Simulation summary

1. V-Ni-Ga compound VNiGa (space group P-62m): r2SCAN N(E_F) 0.95 per eV per atom
2. RbCeTe2 (space group R-3m): r²SCAN+rVV10 barycentre of the filled part of the Te 5s band referenced to the valence band edge E_v -10.36 eV, Te 5p PDOS per atom integrated over occupied states 4.8, barycentre of the filled part of the Te 5p band referenced to the valence band edge E_v -2.00 eV
3. Y4GeBi2Se (space group P2/m): r²SCAN+rVV10 intraband plasma frequency 2.00 eV, Fermi velocity v_F (rms) 5.47 ×10⁵ m/s, product of resistivity and mean free path 70.8 ×10⁻¹⁶ Ω m², minimum plasma energy ħω_p 1.81 eV, largest principal value of ω_p 2.27 eV, product of resistivity and electron mean free path along the most favourable axis 59.9 ×10⁻¹⁶ Ω m²
4. Gd10C4Cl17 (space group P-1): r²SCAN+rVV10 magnetic moment 0.0 Bohr magnetons per atom